Computed values

[r2SCAN] ordered CsGa0.5In0.5I3 in #123: density of states N(E) averaged over approximately EF ± 0.2 eV = 0.215 states/eV per atom
[PBEsol] ordered MnSe0.2Te0.8 in #119 (remark: not the ground state): bulk elastic modulus = 35 GPa
[LDA] Br in #139: density of states N(E) averaged over approximately EF ± 0.2 eV = 0.402 states/eV per atom, average electron speed at the Fermi level = 13.33 10⁵ m/s
[PET-OMat-S (machine-learned potential)] CuIr3Ti2Si4 in #115: isotropic shear modulus μ (Hill approximation) = 38.52 GPa, isotropic Young's modulus in the Voigt–Reuss–Hill (VRH) scheme = 107.8 GPa, C11 = 187.7 GPa, C12 = 160.9 GPa, C13 = 152.0 GPa, C33 = 335.8 GPa